Simulation summary

- orthorhombic AgYBaS₃ [Cmcm, No. 63]: LDA aggregate shear-wave velocity VS 2.534 km s⁻¹, elastic Debye temperature θD 296.7 K
- tetragonal InBa₂O₃Cl [P4/nmm, No. 129]: GW (G0W0 from PBEsol) computed min. direct gap 3.983 eV
- Pt3Pd2Cu [P-3m1]: PET-OMAD-S (machine-learned potential) elastic tensor component C44 40.31 GPa, νH 0.378, speed of sound (longitudinal, polycrystalline) 4.294 km s⁻¹, aggregate shear-wave velocity VS 1.900 km s⁻¹, elastic Debye temperature θD 263.2 K
- ZnIn2O4 [R3m]: rVV10 (remark: without LO-TO splitting) highest-frequency Γ mode without LO–TO splitting 607 cm⁻¹
- tetragonal AlIr₂Sr₂Si [P4mm, No. 99], (001) plane strained biaxially by -4.5%, remaining dimensions unchanged: LDA mean density of states in a window of roughly ±0.2 eV centred on EF 0.596 states/eV per atom, energy difference ΔE with respect to the unstrained lattice 67.66 meV/atom, mean in-plane stress (negative in compression) -11.38 GPa
- triclinic ordered ScTe₀.₅Se₁.₅ [P1, No. 1], -3% isotropic strain within the (010) plane: r2SCAN minimum optical phonon frequency ω_min at the Γ point (imaginary modes negative) 52.22 cm⁻¹
- rhombohedral ordered Ba₀.₈Ca₀.₂Se [R3̄m, No. 166], [0001], [11̄00] shear strain component = +1.12%: HSE06 computed min. direct gap 3.031 eV
- rock-salt HfN [Fm3̄m, No. 225], [110], [001] shear strain component = +3.6%: HSE06 (remark: without LO-TO splitting) highest-frequency Γ mode without LO–TO splitting 512 cm⁻¹